1. scandium indium nitride Sc₆InN₇ [Immm, #71]: r2SCAN meta-GGA lowest zone-center optical phonon frequency (negative if imaginary) 107.9 1/cm
2. PtAu3 [C2/m]: HSE06 hybrid DFT lowest zone-center optical phonon frequency (negative if imaginary) 62.60 1/cm
3. anticotunnite lithium sulfide, (100)-plane biaxial strain: -1.5%: DFT (PBEsol) lowest zone-center optical phonon frequency (negative if imaginary) 101.0 1/cm, mean high-frequency relative permittivity 4.596, n_avg (long-wavelength limit, mean over directions) 2.144
4. PdGeS4 [P2/m], at 8 GPa: DFT-LDA lowest zone-center optical phonon frequency (negative if imaginary) 123.9 1/cm
5. AlTe (aluminum monotelluride) [Fm3̄m, #225], -0.75% uniaxial deformation along [001]: HSE06 hybrid DFT lowest zone-center optical phonon frequency (negative if imaginary) 126.7 1/cm
6. Mg-Ni-Ga compound MgNi₂Ga [P4/mmm, #123]: r2SCAN meta-GGA lowest zone-center optical phonon frequency (negative if imaginary) 156.6 1/cm
7. strontium tin vanadium oxide SrSnV₂O₈ [P3̄m1, #164], (112̄0)-plane biaxial strain: -1.5%: r2SCAN meta-GGA lowest zone-center optical phonon frequency (negative if imaginary) -50.80 1/cm, mean high-frequency relative permittivity 3.459, n_avg (long-wavelength limit, mean over directions) 1.860
8. Ge5C [P-6m2], on the lattice of Si5C: PET-OMAD-S (machine-learned potential) lowest zone-center optical phonon frequency (negative if imaginary) 20.08 1/cm